Calculated properties

Q: What does LDA give for PtMoS₂Te₂ (space group P3m1)?
A: The calculated band gap is 0.0 eV.

Task: estimate the optB86b-vdW result for hcp Au (space group P6₃/mmc).
Answer: density of states within about 0.2 eV of the Fermi level 0.306 states/eV per atom and mean Fermi velocity 12.42 10⁵ m/s

Q: What does PBEsol give for PbS₂ (space group Fd3̄m) (keeping the SnS₂ lattice)?
A: The lowest optical phonon at the zone centre (negative if imaginary) is 12.32 cm⁻¹.

Task: estimate the PET-OMAD-S+D3(BJ) (machine-learned potential) result for AlSc₄YN₆ (space group Pmmm).
Answer: shear modulus (Hill average) 155.7 GPa, Young's modulus (Hill average) 372.4 GPa, Poisson's ratio (Hill average) 0.196, longitudinal speed of sound in a polycrystal 9.285 km/s, transverse speed of sound in a polycrystal 5.709 km/s and elastic Debye temperature 843.4 K

Q: What does r2SCAN give for Sc₄SbTe₄ (space group C2/m)?
A: The density of states within about 0.2 eV of the Fermi level is 0.349 states/eV per atom.

Task: estimate the vdW-DF3-opt2 result for Al₂PtHf₆ (space group P6̄2m).
Answer: formation energy -0.5 eV/atom

Q: What does LDA give for TlK₂Cl₃ (space group Immm) (under biaxial strain of +0.5% in the (100) plane)?
A: The lowest optical phonon at the zone centre (negative if imaginary) is 48.54 cm⁻¹.

Task: estimate the HSE06+BSE result for YLiCl₄ (space group C2/m) ([010] axis strained uniaxially by +2%).
Answer: binding energy of the lowest direct exciton 1.241 eV and refractive index at 589 nm with excitons 1.879

Q: What does PBEsol give for Mg₆SeS₅ (space group P6̄2m)?
A: The volume is 18 Å³/atom.

Q: What does PET-OMAD-S (machine-learned potential) give for MoSn2 (space group I4/mcm) (remark: without LO-TO splitting)?
A: The highest zone-center phonon is 244 cm-1.

Task: estimate the GFN1-xTB (tight binding) result for TiS₂ (space group P2₁/c).
Answer: calculated band gap 0.5 eV
Measurements on TiS2 (CdI2 type, P-3m1) find a band gap of 0.3 eV (single crystal).

Q: What does PBEsol give for TaScO₄ (space group I4₁md)?
A: The volume is 12 Å³/atom.

Q: What does DD-RSH-CAM give for Cd₂SrC₃N₆ (space group C2/m)?
A: The calculated band gap is 4.8 eV.

Q: What does LDA give for Hf2PtAu (space group Cmmm)?
A: The density of states within about 0.2 eV of the Fermi level is 0.887 states/eV per atom and the mean Fermi velocity is 4.523 10⁵ m/s.

Q: What does PBEsol+D3(BJ)-ATM give for SnCdF₆ (space group Fm3̄m) (remark: without LO-TO splitting)?
A: The highest zone-center phonon is 623 cm-1.

Task: estimate the PET-OMat-S (machine-learned potential) result for Sr2ScAg3 (space group P4/mmm) (remark: without LO-TO splitting).
Answer: highest zone-center phonon 155 cm-1